DFT results

In on Sn's site beside a vacancy of S in free-standing monolayer 1T-SnS2 by rev-vdW-DF2 (remark: such values missed their lab check) -> transition level above valence band (+1/0) 1.09 eV, transition level below conduction band (+1/0) 0.40 eV, transition level relative to the vacuum level (+1/0) -5.86 eV, transition level above valence band (0/-1) 1.43 eV, transition level below conduction band (0/-1) 0.05 eV, transition level relative to the vacuum level (0/-1) -5.51 eV
4H-silicon carbide, Zr(C) center, at the 2a Wyckoff position with 4 Si nearest neighbours, average distance 1.89 Å by DD-RSH-CAM (remark: less sure for a partly filled d or f shell) -> transition level above valence band (+4/+3) 0.34 eV, transition level below conduction band (+4/+3) 3.00 eV, transition level above valence band (+3/+2) 0.98 eV, transition level below conduction band (+3/+2) 2.36 eV, transition level above valence band (+2/+1) 1.75 eV, transition level below conduction band (+2/+1) 1.58 eV
baddeleyite-type hafnium oxide, Re(Hf) center, total magnetization (μB): 1 for q = -4, 0 for q = -5 by HISS (remark: an unsure charge correction; this method missed its lab check) -> transition level above valence band (-4/-5) 5.94 eV, transition level below conduction band (-4/-5) 0.64 eV
HfZrO4 in Cmmm, Gd on Hf's site by DD-RSH-CAM (remark: a lower state may be missing; the carriers may be the host's own; a charge may not be stable; this method missed its lab check; 4f levels left out) -> transition level above valence band (+1/0) 0.82 eV, transition level below conduction band (+1/0) 5.63 eV